Computed values

SevenNet-l3i5 (machine-learned potential) run on CsY2TlSe4 [P-6m2], (11-20) surface, 4.1 Å film finished: surface energy = 0.32 J m-2